Simulation summary

Crystal	Space group	Theory	Result
CdGeAsP	I212121	DD-RSH-CAM with spin-orbit coupling	calculated band gap 1.06 eV
GdVO4	I41/amd	r2SCAN+U, with HSE06's ε∞	wavenumber of the highest vibrational mode at the Brillouin zone center with TO–LO splitting 969 cm⁻¹